F on O's site in amorphous Ga-Zn oxide (Ga:Zn = 1:2) | HSE (remark: a learned potential made the glass; not checked against measurements) | standard deviation σ of the site-resolved reaction energies for filling oxygen vacancies of charge 0 from ½F₂ to give defects of charge +1 with the Fermi level at the bottom of the conduction band: 0.38 eV | standard deviation σ of the site-resolved reaction energies for filling oxygen vacancies of charge +2 from ½F₂ to give defects of charge +1 with the Fermi level at the bottom of the conduction band: 0.43 eV
N on O's site in amorphous In-Ga oxide (In:Ga = 1:5) | HISS (remark: a learned potential made the glass; not checked against measurements, and a related check on crystals missed; the sites that gave a value needn't be typical) | standard deviation σ of the site-resolved reaction energies for filling oxygen vacancies of charge +2 from ½N₂ to give defects of charge -1 with the Fermi level at the bottom of the conduction band: 1.33 eV
Cl_O defect in a-In-Zn-O (In/Zn = 1/2) | HSE (remark: a learned potential made the glass; not checked against measurements; the sites that gave a value needn't be typical) | standard deviation σ of the site-resolved reaction energies for filling oxygen vacancies of charge +2 from ½Cl₂ to give defects of charge +1 with the Fermi level at the bottom of the conduction band: 0.97 eV